Calculated properties

| Formula | Symmetry | System | Method | Remark | Phonon frequency at the scattering resonance [THz] |
|---|---|---|---|---|---|
| Si | - | Se(Si) center, net charge: +1, unpaired electrons: 1 | r²SCAN + T-matrix | not checked against measurements; leaves out scattering by the defect's spin or reorientation | 3.0 |
| alpha-BeO | - | B(Be) center, defect charge -1, B relaxes away from the ideal site | HSE06 (partly with r²SCAN force constants) + T-matrix | not checked against measurements; the defect's scattering is probably a little low; a weak resonance can come from the cell's size | 5.2 |
| MgO | - | Cu(i) center, net charge +1 e | PBEsol (partly with r²SCAN force constants) + T-matrix | not checked against measurements; the defect's scattering is probably a little low; a weak resonance can come from the cell's size; rough, as an atom is too loosely held to be harmonic | 1.1 |
| BN | F-43m | Na(B) center, q = +1, spin state 2S = 3 | r²SCAN + T-matrix | not checked against measurements; the defect's scattering is probably a little low; a weak resonance can come from the cell's size; leaves out scattering by the defect's spin or reorientation | 5.3 |